Simulation summary

SnO2 glass, one H2 molecule, deepest energy well in a single cell, centered 2.7 Å from the closest atom of the undisturbed matrix, with a closest contact of 2.45 Å between H and O by rev-vdW-DF2 on r²SCAN+rVV10 geometries (remark: not checked against measurements; a learned potential made the glass; for the intact gas, which may also react with the glass) => solution energy E_sol (gas-phase reference, negative = bound) -0.12 eV
free-standing (111) slab of polar orthorhombic (Pca21) Hf0.5Zr0.5O2 with 10 cation layers, P ∥ c, alternating Hf/Zr planes, 1 × (OH⁻ on the P+ face, H⁺ on the P− face) adsorbed per 45 Å² by one-shot HSE06 on r²SCAN+rVV10 orbitals and geometries (remark: not checked against measurements; sensitive to the arrangement of H) => change in ionization potential relative to the bare film (from the bulk VBM, averaged over both surfaces) -0.61 eV
monoclinic HfO2 [P21/c], indium–nitrogen defect pair (In_Hf–N_O), charge -1, spin 1/2, on the O site with 3 Hf at a mean 2.08 Å, about C1 symmetry, nucleus: O with 3 Hf at 2.04 to 2.15 Å, 2.77 Å from the atom with the most spin by r²SCAN on HSE06 geometries (remark: this charge is never the stable one) => ¹⁷O quadrupolar coupling constant C_Q 0.84 MHz, net unpaired spin inside the atomic Voronoi polyhedron 0.038 electrons
shorted capacitor of polar (Pca21) Hf0.5Zr0.5O2 (001) on Ti-ended TiN(111) and under RuAl(110), 8 cation planes thick, ordered alloy, rock-salt TiN and CsCl-type RuAl strained to fit the film, abrupt single-domain model, polarization counted from cubic fluorite, polarized toward the top interface, at the interface that the polarization points away from by r²SCAN+rVV10 (remark: not checked against measurements) => areal density of O(film)–Ti(electrode) contacts 22.7 per nm², shortest contact distance between film O and electrode Ti atoms 2.07 Å, mean contact distance between the film's oxygen and the electrode's titanium atoms 2.15 Å, areal density of Zr(film)–Ti(electrode) contacts 12.6 per nm², shortest contact distance between film Zr and electrode Ti atoms 2.94 Å, mean contact distance between the film's zirconium and the electrode's titanium atoms 3.44 Å
AlClF2 adsorbed on Al-terminated D023-ZrAl3(110) by r²SCAN+rVV10//rev-vdW-DF2 (remark: the same calculation in rev-vdW-DF2 missed its lab check on binding energies) => ΔG_ads (harmonic approximation, 200 °C, 10 Pa) -1.25 eV, ΔG_ads (harmonic approximation, 300 °C, 10 Pa) -0.98 eV, ΔG_ads (harmonic approximation, 400 °C, 10 Pa) -0.72 eV
α-cristobalite SiO2(101) with 4.9 single silanols per nm², reaction O-Cu(acac)* + N2H4 → O-Cu(NHNH2)* + Hacac (co-reactant's ligand exchange; following O-H* + Cu(acac)2 → O-Cu(acac)* + Hacac; the grafted Cu is bonded to one O of the surface), 1.63 nm² cell by r²SCAN+rVV10 (remark: not checked against measurements) => adsorption energy of the reactant before it reacts (negative values mean binding) -1.44 eV, energy of the separated products relative to the separated reactants 0.42 eV, reaction energy from separated reactants to separated products, best site found 0.33 eV, E(adsorbed products) − E(separated reactants), before desorption 0.10 eV, energy required to desorb the gaseous product 0.32 eV
amorphous InGaO_x (In/Ga = 2/1), O atom (bonded to 2 In and 1 Ga; 3.39 Å from the defect) at an O vacancy with one H 4.4 Å away (charge +1; as H on metal; the missing O was bonded to 1 In and 2 Ga; the metals nearest to the vacant site are Ga at 2.1 Å, Ga at 2.5 Å, In at 2.7 Å, In at 3.1 Å and Ga at 3.2 Å) by HSE06 on r²SCAN geometries (remark: such values missed their lab check; a learned potential made the glass) => nuclear quadrupole coupling constant C_Q of ¹⁷O 5.61 MHz
diamond cubic Si, germanium–selenium defect pair (Ge_Si–Se_Si), q = +1, S = 1/2, approximately C_3v symmetry by PBEsol on HSE06 geometries (remark: probably depends on the cell's size) => spin population summed over all Ge atoms 0.11 electrons, spin population summed over all Se atoms 0.04 electrons, spin population summed over all Si atoms 0.85 electrons
tetragonal (P42/nmc) Hf0.5Zr0.5O2 co-doped with 6.25 at.% Al and 6.25 at.% P (cation basis), σ = 0, single SQS configuration, Hf14Zr14Al2P2O64 by DFT-LDA (remark: the same calculation in r2SCAN+rVV10 missed its lab check; the tetragonal cell is distorted, and is tetragonal only on average) => orientationally averaged static dielectric constant, clamped cell 30.7, lowest principal clamped static permittivity ε^S 19.7, middle principal static relative permittivity at fixed strain 30.9, highest principal static k value at fixed strain 41.5
amorphous Ga-Zn oxide (Ga:Zn = 1:5), O atom (neighbours Zn at 1.94 Å (which has 4 O), Zn at 1.95 Å (4 O), Zn at 2.00 Å (4 O), Zn at 2.16 Å (5 O)), defect-free, quenched sample 7, 1 eV broadening, energy scale calibrated to ZnO's measured peak by r²SCAN with half a core hole (remark: not checked against measurements; a learned potential made the glass) => O K-edge XANES peak height (absolute cross section, peak 1 of 2) 1.15 Mb, O K-edge absorption cross section at the 2nd of 2 peaks 0.61 Mb
an O vacancy with added 2 H near the interface of SiO2 on Si(001) (model 3), 5.6 Å into the amorphous SiO2 from interface 1 by HISS (remark: one site in one model; a metastable level in HSE06; the passivant doesn't stay bonded at the defect; includes a wider rearrangement of the stack; its rebonding leaves an atom further out short of a bond; the defect moves or rebonds away from this site; the same calculation in HSE06 missed its lab check) => ε(+4/+3) − E_VBM, Si 0.70 eV
monoclinic ZrO2(-111) hydroxylated to 4.5 bridged OH groups/nm², C atom (in C11H19O2; bonded to H and 2 C) of reacted 2,2,6,6-tetramethyl-3,5-heptanedione (enol) (split into C11H19O2 (on Zr) and H (on O)), surface coverage 0.56 nm⁻² by r²SCAN ΔSCF on r²SCAN+rVV10 geometries (remark: not checked against measurements; other products may be lower) => core-level C 1s binding-energy shift (relative to C bonded to H and 2 C in gaseous Hthd) -0.80 eV, initial-state part of the C 1s shift (relative to C bonded to H and 2 C in gaseous Hthd) 0.35 eV, final-state (screening) part of the C 1s shift (relative to C bonded to H and 2 C in gaseous Hthd) -1.15 eV
one hydrogen atom incorporated on the titanium sublattice of TiSi at 0.8 Å below the Si/Ti-terminated (210) face, axes b < c < a, H sits at the side of the vacancy, whose formation is included by rev-vdW-DF2 => height h of H above the top atoms of the bare surface 0.56 Å, displacement Δr of H from its nominal lattice site 2.21 Å, shortest H–Si distance 1.61 Å, shortest H–Ti distance 1.97 Å, AIM atomic charge q_H -0.61 e, maximum displacement of the host atoms 0.17 Å
bare tetragonal SrTiO3(001), TiO2-ended, ordered monolayer of the thiol C18H38S (R-SH → RS* + H*, R = octadecyl, H* on a surface anion), coverage 3.3 molecules nm⁻², 1 per surface cell by optB88-vdW on rev-vdW-DF2 geometries (remark: not checked against measurements) => per-molecule reaction energy ΔE_r (from the uncoated surface and gaseous reactant, ΔE_r < 0 favorable) -3.19 eV
exchange reaction SiH(OCH3)3(g) + SiH4(g) → SiH2(OCH3)2(g) + SiH3OCH3(g) by ωB97X-D3(BJ) => molar reaction entropy Δ_rS at T = 298 K and p = 1 bar 22.4 J/(mol K), ΣZPE(products) − ΣZPE(reactants) 3.4 kJ mol⁻¹
cubic diamond (C), zinc at a substitutional site (Zn_C), +1 charge state, S = 3/2, nearly tetrahedral (Td) symmetry by HSE => spin population summed over all C atoms 2.66 electrons, spin population summed over all Zn atoms 0.34 electrons
bare Ru(0001), band of the W-F stretch of F bonded to Ru and W (the higher in wavenumber of 2 such; one mode per cell) at the reacting site after the step WF6 → WF5* + F*, 1.0 nm² cell by GGA-PBEsol (remark: such values missed their lab check in r2SCAN+rVV10; the product may have lower forms) => harmonic vibrational frequency 424 1/cm
surface reaction SiBrCl_ads → SiCl_ads + Br_ads on tetragonal MoSi2(110) terminated by both Mo and Si atoms by RPBE//rev-vdW-DF2 => reaction barrier measured from the adsorbed reactant 0.08 eV
AbC CbA-stacked bilayer MgCl2 with antiparallel layer orientation, bottom-up stacking notation, uppercase anions by DFT-LDA (remark: not checked against measurements) => stacking energy with respect to AbC AcB 35.53 meV per unit cell, distance from the top atomic plane of the lower layer to the bottom atomic plane of the upper layer 3.547 Å
Sb substituting for Si at the coincidence interface of tetragonal MoSi2(110) with Ti(0001), one solute atom per 0.71 nm², matched at 4:9 surface cells, rotated by 0.1°, Ti strained by 2.8% and 2.5% by r²SCAN (remark: this method missed its lab check; an idealized interface, with no sites tried inside the Ti; a lower structure may exist; a lower, rearranged form isn't counted; the conductor would break within itself first) => Rice-Wang change in work of separation per solute atom, solute on the Ti fracture surface (negative if embrittling) -1.93 eV, ΔW_sep (solute on the Ti fracture surface) -0.44 J/m²
MoBr4* + H* → MoBr3* + HBr* over Mo(110) at an H precoverage of 10.7 per nm², A = 1.12 nm² by rev-vdW-DF2 (remark: this method missed its lab check on clean surfaces' barriers; it may split as it lands; the barrier may be too high, as the path starts above the reactants' lowest state; no saddle, and the path may rise further) => maximum energy along the proposed reaction path, relative to the separately adsorbed reactants 3.24 eV
stibnite Sb2S3 [Pnma], Nb on Sb's site, on the 4c site with 5 S neighbours at a mean 2.70 Å by DD-RSH-CAM (remark: a further charge may be stable) => upper limit of the stable charge-state range 2 e
wurtzite AlN, calcium–scandium defect pair (Ca_Al–Sc_Al), charge -1, atom: N with 2 Al at 1.82 Å, 1 Sc at 2.00 Å and 1 Ca at 2.20 Å, 2.0 Å from the defect by PBEsol ΔSCF on r²SCAN geometries (remark: such values missed their lab check) => binding-energy shift of the N 1s photoemission peak from its position in the defect-free material -1.53 eV
breaking of the Si–O bond in the SiO2 model compound Si(OSiH3)3-OSiH3 by HF combined with HCl under aqueous conditions, extra explicit H2O: 3, etchant: 1 mol/L, preassociated, mechanism: associative, path: alternative to lowest found by r²SCAN-D4/SMD//B3LYP-D4 (remark: this method missed its lab check) => Gibbs free energy of activation ΔG‡ at 25 °C for the greatest climb from the reactants or any previously reached minimum 77.0 kJ mol⁻¹
clean InP(110), neutral O atom on P's site, 1.47 nm² cell by rev-vdW-DF2//r²SCAN+rVV10 (remark: r2SCAN+rVV10 missed its lab check) => segregation energy from the sixth atomic layer to the top atomic layer, negative if favourable -0.59 eV, subsurface segregation energy from layer 6 to layer 2, negative if favored -0.19 eV, subsurface segregation energy from layer 6 to layer 3, negative if favored 0.05 eV, segregation energy from the sixth to the fourth atomic layer, negative if favourable -0.04 eV
Ge [Fd-3m], Au substituting for Ge at the 30° Shockley partial, Burgers vector 1/6⟨112⟩, line along ⟨110⟩, glide plane (111), core structure: glide set, with its core atoms paired along the line, one defect per 16.1 Å of line by r²SCAN => nearest-neighbour distance of Au in the bulk, charge state -1 2.45 Å, net charge on the gold atom from Löwdin population analysis, for the bulk defect with total charge -1 0.72 e
amorphous In-Ga oxide (In:Ga = 1:5), Ga atom (bonded to 5 O; 3.38 Å from the defect) at interstitial H (charge -1; as a hydroxyl; nearest metals Ga at 2.4 Å, Ga at 2.5 Å, In at 2.6 Å, Ga at 3.0 Å and Ga at 3.1 Å) by r²SCAN (remark: such values missed their lab check; a learned potential made the glass; metals trap two of the electrons, and in HSE06 such forms are almost never as stable as charge +1) => C_Q(⁷¹Ga) -16.3 MHz, η_Q 0.39
substitutional Ga on the Ti site in amorphous Ru50Ti50, averaged over sites by r²SCAN (remark: this method missed its lab check; a learned potential made the glass; only 1 site gave a value; sites were chosen for an easy hop of the host's atom) => activation energy of the vacancy hop relative to that of Ti itself (difference in barriers minus vacancy binding) -0.11 eV
amorphous InZnO_x (In/Zn = 2/1), In atom (bonded to 5 O at 2.08 to 2.16 Å), non-defective cell, melt-quench realization 7 by r²SCAN with semicore states (remark: such values missed their lab check, which had only other elements; a learned potential made the glass) => C_Q(¹¹⁵In) -87 MHz
beta-Ga2O3 [C2/m], K on Ga's site, on the Ga site with 4 O neighbours at a mean 1.84 Å, net spin 4 μB at charge +2 and 3 μB at charge +1, in a metastable form at charge +1 by HSE (remark: the same atoms are lower as another defect; the spin is unsure) => ΔQ (+2/+1) 2.63 amu^½ Å, maximum displacement of any atom between the q = +2 and q = +1 geometries 0.14 Å
Dy2O3 [Ia-3], interstitial chlorine atom (Cl_i) by r²SCAN with HSE06 band edges (remark: a lower state may be missing; the guest may have taken a host atom's site; a charge may not be stable; the host's gap may be too narrow; 4f levels left out) => trap level E_t − E_v (+/0) 1.39 eV, trap depth E_c − E_t (+/0) 4.06 eV
the gas-phase abstraction Al(C2H5)3 + H → Al(CH3CH)(C2H5)2 + H2 by CCSD(T)//ωB97X-D3(BJ) (remark: the same calculation in ωB97M-V missed its lab check on activation energies) => Δ‡H at 298 K (doublet PES, referenced to separated reactants) 17.0 kJ mol⁻¹